{"compound": "KNa3O2", "space_group": "No. 74", "method": "HSE06", "mean bond length at the Na site for 3-fold coordination [Å]": 2.327}